Computed values

Within DFT (r2SCAN), YZnGe(11-28) surface [P6_3/mmc] is found to have an electron work function of 3.87 eV.
Within DFT (r2SCAN), Mn6WO12(11-20) surface [R-3] is found to have a γ_surf of 0.57 J/m^2.